First-principles data

compound & space group & method & result \\
\hline
FeCr2Se4 & C2/m & r²SCAN and PBEsol+U & electronic dielectric constant 16.3; ionic dielectric constant 4.03; optical refractive index 4.04; birefringence δ 0.200; normal-incidence reflectance below the band gap 0.364; electronic contribution to the polarizability 27.1 Å³ per formula unit \\
BaZn(SeO3)2 & P21/c & r2SCAN & c_v at 298 K 0.428 kJ/(kg K) \\
Ga1 O6 Pd1 Te1 & C2/c, No. 15 & r2SCAN & r.m.s. amplitude of vibration of tellurium parallel to the a axis at 298 K 0.053 Å; rms displacement u_rms of Te along [010] at T = 298 K 0.051 Å; rms vibrational amplitude of tellurium in the c direction at 298 K 0.060 Å; r.m.s. amplitude of vibration of oxygen parallel to the a axis at 298 K 0.072 Å; rms displacement u_rms of O along [010] at T = 298 K 0.071 Å; rms vibrational amplitude of oxygen in the c direction at 298 K 0.078 Å \\
Bi2 Se2 Te1 & Immm, No. 71 & HSE06 & electronic dielectric constant 21.7; optical refractive index 4.66; birefringence δ 0.969; normal-incidence reflectance below the band gap 0.418; electronic contribution to the polarizability 34.8 Å³ per formula unit \\